otherwise clean Ge(001)-2×1, strained by +1.5% in its plane, reaction SiH2Cl* → SiH2* + Cl* (decomposition of an adsorbed fragment; the group's Cl moves to a surface Ge atom that is three or more bonds from its site, and its Si atom bonds to a surface Ge atom that is two bonds from its site) at the two atoms of one dimer (Ge-SiH2Cl and Ge-Cl), 2.64 nm² cell by rev-vdW-DF2//r2SCAN+rVV10 (remark: r2SCAN+rVV10 missed its lab check on barriers; a state with two lone dangling bonds may have a lower, spin-polarized form; may be too high, as neighbouring dimers tilt alike at a saddle) => activation energy 0.96 eV, reverse activation barrier E<sub>a</sub>(rev) 0.34 eV
α-cristobalite SiO<sub>2</sub>(101) slab with 4.9 single Si–OH groups per square nanometer of surface, reaction Ta-O-H* + GaMe3 → Ta-O-GaMe2* + CH4 (next cycle's ligand exchange; following O-H* + TaCl5 → O-TaCl4* + HCl and then O-TaCl4* + H2O → O-TaCl3(OH)* + HCl and then O-TaCl3(OH)* + H2O → O-TaCl2(OH)2* + HCl and then O-TaCl2(OH)2* + H2O → O-TaCl(OH)3* + HCl and then O-TaCl(OH)3* + H2O → O-Ta(OH)4* + HCl; the grafted Ta is bonded to one O and one OH of the surface), calculated in a cell of 1.63 square nanometers by rev-vdW-DF2//r2SCAN+rVV10 (remark: r2SCAN+rVV10 missed its lab check on barriers; other bonds change too) => barrier height ΔE‡ referenced to the adsorbed reactant state 0.68 eV, energy of the transition state with respect to the infinitely separated reactants -0.18 eV, transition-state energy relative to the adsorbed products 1.61 eV